| crystal | symmetry | case | theory | strain energy per atom [meV per atom] | average in-plane stress (tensile positive) [GPa] |
|---|---|---|---|---|---|
| InAlO3 | R3m | -2.4% biaxial strain in the (11-20) plane | LAK | 13.85 | -7.923 |
| post-perovskite magnesium metagermanate | - | -0.5% biaxial strain in the (100) plane | rigid-ion Morse (force field) | 0.623 | -2.131 |
| Sn2S3Se | Ima2 | -1% biaxial strain in the (001) plane | DFT (r2SCAN) | 1.490 | -0.982 |
| InAl3Ga2N6 | Cm | +3% biaxial strain in the (001) plane | PET-OMAD-S+D3(BJ) (machine-learned potential) | 23.70 | 10.68 |